Simulation summary

Q: What does r2SCAN+rVV10 give for the band of the rock of CH3 bonded to C (mixed with the rock of CH3 bonded to N; C-C stretch of CH3 bonded to C; the highest in wavenumber of 3 such; 2 modes per cell) at the reacting site after the step N-H* + Hf(NEtMe)4 → N-Hf(NEtMe)3* + HNEtMe on NH2/NH-terminated β-Si3N4(0001) (6.0 NH2 nm⁻², 6.0 NH nm⁻²) (1.5 nm² cell) (remark: the product may have lower forms)?
A: The share of the named motion in the band is 40 %.

Task: estimate the r2SCAN+rVV10 result for the band of the torsion of OH bonded to Si (mixed with the rock of CH3 bonded to N; the higher in wavenumber of 2 such; one mode per cell) at the reacting site after the step O-H* + SiMe3(NMe2) → O-SiMe2(NMe2)* + CH4 on amorphous SiO2 surface carrying 4.1 × 10¹⁴ OH/cm² (1.5 nm² cell) (remark: one small patch, and a learned potential made the glass; noisy force constants; the product may have lower forms).
Answer: share of the named motion in the band 51 %

Q: What does r2SCAN+rVV10 give for the band of the antisymmetric deformation of CH3 bonded to N (mixed with the antisymmetric deformation of CH3 bonded to C; the lower in wavenumber of 2 such; one mode per cell) at the reacting site after the step Si-H* + Hf(NEtMe)4 → Si-NEtMe* + HfH(NEtMe)3 on H-saturated Si(100)-2×1 (two H per dimer, one on each Si) (1.2 nm² cell) (remark: the product may have lower forms)?
A: The share of the named motion in the band is 66 %.

Task: estimate the r2SCAN+rVV10 result for the band of the twist of CH2 bonded to C and S (mixed with the rock of CH3 bonded to C; the lower in wavenumber of 2 such; one mode per cell) at the reacting site after the step EtSH → SEt* + H* (EtSH dissociates at a bond to H) on bare Co(0001) surface (0.8 nm² cell) (remark: the product may have lower forms).
Answer: share of the named motion in the band 49 %

Task: estimate the r2SCAN+rVV10 result for the band of the bend of OH bonded to two Ga (mixed with the bend of OH bonded to Ga; the 5th highest in wavenumber of 6 such; 5 modes per cell) on hydroxylated β-Ga2O3(010) surface with 5.8 terminal and 5.8 bridging OH groups per nm² (1.4 nm² cell) (remark: noisy force constants).
Answer: share of the named motion in the band 67 %

Task: estimate the r2SCAN+rVV10 result for the band of the skeletal bend at Al bonded to six O (mixed with the Hf-O stretch of O bonded to two Al and Hf; Al-O stretch of O bonded to two Al and Hf; one mode per cell) at the reacting site before the step O-H* + O-HfCl3* → (O)2HfCl2* + HCl (earlier: HfCl4 binds at O-H and loses Cl as HCl) on hydroxylated α-Al2O3(0001), with 15.3 bridging OH per nm² (1.4 nm² cell).
Answer: share of the named motion in the band 32 %

Q: What does r2SCAN+rVV10 give for the band of the La-F stretch of F bonded to three La (one mode per cell) on fluorinated hexagonal La2O3(0001), with 15.0 F per nm² (1.2 nm² cell) (remark: one of several forms of this termination; less sure, as it couples to atoms that were held)?
A: The share of the named motion in the band is 20 %.

Q: What does r2SCAN+rVV10 give for the band of the bend of GaH bonded to three N (mixed with the skeletal bend at NH bonded to three Ga; one mode per cell) at the reacting site before the step H* + H* → H2(g) (at two bonded surface atoms (Ga-H and N-H)) on otherwise clean GaN(10-10) (1.3 nm² cell)?
A: The share of the named motion in the band is 53 %.

Q: What does r2SCAN+rVV10 give for the band of the skeletal bend at W bonded to five F and two O (mixed with the skeletal bend at Hf bonded to F and six O; the 3rd highest in wavenumber of 3 such; one mode per cell) at the reacting site after the step O-H* + WF6 → O-WF5* + HF on hydroxylated m-HfO2(-111) (2.3 terminal OH and 2.3 μ-OH per nm²) (1.3 nm² cell) (remark: the product may have lower forms; less sure, as it couples to atoms that were held)?
A: The share of the named motion in the band is 69 %.

Q: What does r2SCAN+rVV10 give for the band of the scissor of CH2 bonded to C and N (mixed with the antisymmetric deformation of CH3 bonded to C; 3 modes per cell) at the reacting site after the step Ge-H* + Hf(NEtMe)4 → Ge-Hf(NEtMe)3* + HNEtMe on H-saturated Ge(100)-2×1 (two H per dimer, one on each Ge) (1.3 nm² cell) (remark: the product may have lower forms)?
A: The share of the named motion in the band is 52 %.

Q: What does r2SCAN+rVV10 give for the band of the wag of NH2 bonded to Al (one mode per cell) at the reacting site after the step N-H* + Hf(NMe2)4 → N-Hf(NMe2)3* + HNMe2 on AlN(10-10) fully covered with Al–NH2 and N–H groups (one adsorbate per top-layer Al or N) (0.9 nm² cell) (remark: noisy force constants; the product may have lower forms; less sure, as it couples to atoms that were held)?
A: The share of the named motion in the band is 72 %.

Q: What does r2SCAN+rVV10 give for the band of the skeletal bend at N bonded to two C and two Ru (mixed with the antisymmetric Ru-N stretch of N bonded to two C and two Ru; skeletal bend at Ru bonded to N and 9 Ru; the 2nd highest in wavenumber of 3 such; one mode per cell) at the reacting site before the step NMe2* + H* → HNMe2 (earlier: HNMe2 dissociates at a bond to H) on bare Ru(0001) surface (1.0 nm² cell)?
A: The share of the named motion in the band is 37 %.

Task: estimate the r2SCAN+rVV10 result for the band of the up-and-down vibration of H bonded to three Mo (mixed with the in-plane vibration of H bonded to three Mo; one mode per cell) at the reacting site before the step Cl* + H* → HCl (earlier: HCl dissociates at a bond to H) on bare Mo(110) (1.1 nm² cell).
Answer: share of the named motion in the band 69 %